DFT results

Rh2Pt4In7Sn in Pm, -1.6% uniaxial strain along [100]; HSE06; computed band gap: 0.00 eV
MoCo4Al5 in P4/mmm, -3% biaxial strain in the (100) plane; WC (remark: doubtful: the average over energy may be far from the value at the Fermi level itself, and can even change the other way); density of states within about 0.2 eV of the Fermi level: 0.590 states/eV per atom
Y2Ti2Rh3 in R-3m, on the lattice of Y2Hf2Rh3; r2SCAN; mean distance to the nearest neighbour: 2.652 Å; mean distance from the Ti site to its 7 nearest neighbours: 2.711 Å
W3Cr2 in P4/mmm; HSE06 (remark: doubtful: it includes the strain energy of another functional's geometry); energy of formation: 0.42 eV per atom
Pt3Zn4 in R-3m; r2SCAN+rVV10; computed band gap: 0.00 eV
NbV2Sb in Ama2; HSE06; volume: 15.8 Å³ per atom
HfZrV2C2N2 in C2/m; PBEsol+DMFT; largest lasting moment of a d shell in the paramagnet: 1.667 μB; largest instantaneous moment of a d shell: 2.275 μB; mass enhancement of the quasiparticles: 2.185
C12H6S6 in C2/c; HSE06+D3(BJ); computed smallest direct gap: 1.752 eV
Sc9In2GaN3 in P-3m1, on the lattice of Ti9In2GaN3; LDA; density of states within about 0.4 eV of the Fermi level: 0.362 states/eV per atom
Pt2Sn3 in P63/mmc; MS-PBEl; density of states within about 0.2 eV of the Fermi level: 0.326 states/eV per atom
Ta4Fe2NiPdSn4 in I-4; r2SCAN+rVV10; computed smallest direct gap: 1.133 eV
Cu3AuS2 in R32; r2SCAN; volume: 18.9 Å³ per atom
A15 Mo3Sn in Pm-3n; PBEsol; computed band gap: 0.00 eV
CdZnO2 in P3m1, +1% uniaxial strain along [1-100]; r2SCAN; computed smallest direct gap: 0.254 eV
Sn2Te in Cmcm; LDA; computed band gap: 0.00 eV
Ba2IrRhSb2F2 in P-4m2; PBEsol+DMFT; computed band gap: 0.00 eV